Within optB88-vdW, Au3Ag4In5 [Cm] (-0.75% biaxial strain in the (010) plane) is found to have a density of states within about 0.4 eV of the Fermi level of 0.310 states/eV per atom and a mean in-plane stress, positive in tension of -0.839 GPa.